Computed values

Task: estimate the r2SCAN result for Ti4Mo (R-3m, #166).
Answer: average DOS within approximately ±0.2 eV of the Fermi level 0.976 states/eV per atom, Hill-averaged shear modulus GH 46.17 GPa, VRH-averaged elastic modulus E 124.4 GPa, elastic stiffness c11 198.0 GPa, elastic stiffness c12 96.82 GPa and elastic stiffness c13 100.1 GPa